First-principles data

| formula | case | theory | remark | Ir 4f7/2 core-level binding energy (CLBE, Fermi-level reference, aligned to one measured peak) [eV] | Ir 4f7/2 binding energy shift relative to the substrate peak [eV] | initial-state contribution to the Ir 4f7/2 core-level shift relative to the substrate peak [eV] | ΔBE_final(Ir 4f7/2) vs. substrate peak [eV] |
|---|---|---|---|---|---|---|---|
| Ir(111), with a quarter layer of O in fcc hollows (2×2) | surface Ir atom (bonded to 9 Ir, and to F of the adsorbate; 1.3 Å below the adsorbate-free surface's top heavy atom) beside intact adsorbed CF3, coverage 0.98 per nm² | r²SCAN ΔSCF on r²SCAN+rVV10 geometries | its lab check passed, but had no case like this; a bond of the surface opens | 60.30 | -0.50 | -0.46 | -0.04 |